hybrid DFT (HSE06) gives MoPt2 [Immm] a mean density of states in a window of roughly ±0.2 eV centred on EF of 0.485 states/eV per atom and an average electron speed at the Fermi level of 6.499 10⁵ m/s.

DFT (PBEsol) predicts that palladium monogermanide (PdGe) [P2_13] (on the lattice of NiGe) (remark: doubtful: the average over energy may be far from the value at the Fermi level itself, and can even change the other way) has a mean density of states in a window of roughly ±0.2 eV centred on EF of 0.252 states/eV per atom.

r2SCAN+rVV10+SOC predicts that Y3ZnAl2 [P4/mmm] has a mean density of states in a window of roughly ±0.2 eV centred on EF of 0.447 states/eV per atom.

DFT (r2SCAN) predicts that LaPt3Al2 [P6/mmm] has a mean density of states in a window of roughly ±0.2 eV centred on EF of 0.303 states/eV per atom.

LAK predicts that WH [P63/mmc] has a mean density of states in a window of roughly ±0.2 eV centred on EF of 0.315 states/eV per atom and an average electron speed at the Fermi level of 5.006 10⁵ m/s.

PBEsol+SOC predicts that TiPd4 [I4/m] (on the lattice of CrPd4) has a mean density of states in a window of roughly ±0.2 eV centred on EF of 1.022 states/eV per atom.

r2SCAN+D3(BJ)-ATM predicts that ordered Mo0.25W0.75 [P2/m] has a mean density of states in a window of roughly ±0.2 eV centred on EF of 0.427 states/eV per atom, an average electron speed at the Fermi level of 7.982 10⁵ m/s, a polarization-averaged intraband plasma energy of 7.662 eV and a product of resistivity and electron mean free path, averaged over directions of 8.060 10⁻¹⁶ Ω m².

hybrid DFT (HSE06) predicts that PdPtNi2 [P4/mmm] has a mean density of states in a window of roughly ±0.2 eV centred on EF of 0.350 states/eV per atom, a spin polarization near the Fermi level of -42.87 %, a VRH shear modulus G of 54.25 GPa, an isotropic Young's modulus in the Voigt–Reuss–Hill (VRH) scheme of 147.5 GPa, an elastic tensor component C11 of 190.1 GPa and an elastic tensor component C12 of 175.4 GPa.

optB88-vdW predicts that Ni2AuCu3 [P4/mmm] has a mean density of states in a window of roughly ±0.2 eV centred on EF of 0.697 states/eV per atom.

WC predicts that WCo4Al3 [I4/mmm] (on the lattice of WRu4Al3) has a mean density of states in a window of roughly ±0.2 eV centred on EF of 0.385 states/eV per atom, a spin polarization near the Fermi level of 63.20 % and a highest spin magnetic moment among all atomic sites of 0.784 μ_B.

BLYP predicts that CaZn2La [Fm-3m] has a mean density of states in a window of roughly ±0.2 eV centred on EF of 0.775 states/eV per atom.

DFT (r2SCAN) predicts that HfMnPt2 [I4/mmm] has a mean density of states in a window of roughly ±0.2 eV centred on EF of 0.471 states/eV per atom, an average electron speed at the Fermi level of 4.994 10⁵ m/s, a spin polarization near the Fermi level of -31.79 % and a highest spin magnetic moment among all atomic sites of 4.074 μ_B.